Formula & Case & Theory & Remark & Result \\
\hline
nonpolar o-phase (Pbcn) HfO$_{2}$ (101) film with 8 layers of metal ions and vacuum on both sides & hkl relative to a 4.9 Å × 5.7 Å × 5.2 Å cell, unpassivated & r2SCAN+rVV10 & not checked against measurements & average cation Bader charge in cation layer 1 from the surface (averaged over both surfaces) 2.61 e; average cation Bader charge in cation layer 2 from the surface (averaged over both surfaces) 2.64 e; average cation Bader charge in cation layer 3 from the surface (averaged over both surfaces) 2.65 e; average cation Bader charge in cation layer 4 from the surface (averaged over both surfaces) 2.66 e \\
free-standing (111) slab of polar orthorhombic (Pca21) Hf$_{0.5}$Zr$_{0.5}$O$_{2}$ with 3 cation layers & 4 H$_{2}$O adsorbed for every 45 Å² of each face, alternately stacked Hf and Zr planes, polar direction parallel to c & r2SCAN+rVV10 & not checked against measurements & mean cation Bader charge Q$_{B}$ in cation layer 1 from the positively polarised surface 2.67 e; mean cation Bader charge Q$_{B}$ in cation layer 2 from the positively polarised surface 2.67 e; mean cation Bader charge Q$_{B}$ in cation layer 3 from the positively polarised surface 2.69 e \\
nonpolar o-phase (Pbcn) ZrO$_{2}$ (001) film with 4 layers of metal ions and vacuum on both sides & hkl relative to a 5.0 Å × 5.6 Å × 5.2 Å cell, unpassivated & r2SCAN+rVV10 & not checked against measurements; the Pbcn crystal isn't quite a minimum; the film left that phase as it relaxed, and what it became depends on the search & average cation Bader charge in cation layer 1 from the surface (averaged over both surfaces) 2.60 e; average cation Bader charge in cation layer 2 from the surface (averaged over both surfaces) 2.65 e \\
(100) slab in vacuum with 6 cation layers cleaved from bulk α-PbO$_{2}$-type SnO$_{2}$ (space group Pbcn) & hkl relative to a 4.7 Å × 5.7 Å × 5.2 Å cell, unpassivated & r2SCAN+rVV10 & not checked against measurements & average cation Bader charge in cation layer 1 from the surface (averaged over both surfaces) 2.44 e; average cation Bader charge in cation layer 2 from the surface (averaged over both surfaces) 2.59 e; average cation Bader charge in cation layer 3 from the surface (averaged over both surfaces) 2.60 e \\
free-standing wz-GaN(11$\bar{2}$0) (bulk space group P6_3mc, thickness of 10 cation layers) & 4 H$_{2}$O(ads) per side per cell, cell area 29 Å² & r2SCAN+rVV10 & not checked against measurements & average cation Bader charge in cation layer 1 from the surface (averaged over both surfaces) 1.82 e; average cation Bader charge in cation layer 2 from the surface (averaged over both surfaces) 1.70 e; average cation Bader charge in cation layer 3 from the surface (averaged over both surfaces) 1.63 e; average cation Bader charge in cation layer 4 from the surface (averaged over both surfaces) 1.62 e; average cation Bader charge in cation layer 5 from the surface (averaged over both surfaces) 1.62 e \\
freestanding anatase (I41/amd) TiO$_{2}$ (100) slab with 8 cation layers & clean slab & r2SCAN+rVV10 & not checked against measurements & average cation Bader charge in cation layer 1 from the surface (averaged over both surfaces) 2.28 e; average cation Bader charge in cation layer 2 from the surface (averaged over both surfaces) 2.33 e; average cation Bader charge in cation layer 3 from the surface (averaged over both surfaces) 2.36 e; average cation Bader charge in cation layer 4 from the surface (averaged over both surfaces) 2.36 e \\
a free-standing (100) film of 6 cation layers cut from β (C2/m) Ga2O3 & indexed on a 12.2 × 3.0 × 5.8 Å cell, 2×1 cell, with 2 × (O replaced by 2 F) on each face per 35 Å² cell & r2SCAN+rVV10 & not checked against measurements & average cation Bader charge in cation layer 1 from the surface (averaged over both surfaces) 2.02 e; average cation Bader charge in cation layer 2 from the surface (averaged over both surfaces) 1.95 e; average cation Bader charge in cation layer 3 from the surface (averaged over both surfaces) 1.96 e \\
8-cation-layer free-standing (100) slab of NaCl-type MgO (Fm-3m) & 2×2 slab, coverage of 1 H$_{2}$O per 35 Å² on each face & r2SCAN+rVV10 & not checked against measurements & average cation Bader charge in cation layer 1 from the surface (averaged over both surfaces) 1.68 e; average cation Bader charge in cation layer 2 from the surface (averaged over both surfaces) 1.67 e; average cation Bader charge in cation layer 3 from the surface (averaged over both surfaces) 1.67 e; average cation Bader charge in cation layer 4 from the surface (averaged over both surfaces) 1.67 e \\
a free-standing (110) film of 10 cation layers cut from zinc blende (F-43m) AlN & indexed on a 4.4 × 4.4 × 4.4 Å cell, 2×2 cell, with 3 H2O taken up on each face per 54 Å² cell & r2SCAN+rVV10 & not checked against measurements & average cation Bader charge in cation layer 1 from the surface (averaged over both surfaces) 2.43 e; average cation Bader charge in cation layer 2 from the surface (averaged over both surfaces) 2.42 e; average cation Bader charge in cation layer 3 from the surface (averaged over both surfaces) 2.40 e; average cation Bader charge in cation layer 4 from the surface (averaged over both surfaces) 2.41 e; average cation Bader charge in cation layer 5 from the surface (averaged over both surfaces) 2.41 e \\
substrate-free film with 6 layers of cations cut parallel to (001) from a theta-phase Al$_{2}$O$_{3}$ crystal (C2/m) & indexed on a 11.8 × 2.9 × 5.6 Å cell, 2×1 cell, with 1 × (3 O replaced by 2 N) on each face per 34 Å² cell & r2SCAN+rVV10 & not checked against measurements & average cation Bader charge in cation layer 1 from the surface (averaged over both surfaces) 2.46 e; average cation Bader charge in cation layer 2 from the surface (averaged over both surfaces) 2.49 e; average cation Bader charge in cation layer 3 from the surface (averaged over both surfaces) 2.50 e \\